WMoTeSeS2 (space group P3m1), at 600 K / r2SCAN+rVV10 / cubic-to-harmonic force ratio in percent at classical thermal displacements 17 / four-phonon share of heat-carrying phonon scattering in per cent 6 / Wigner coherence term as a percentage of total κL 0.00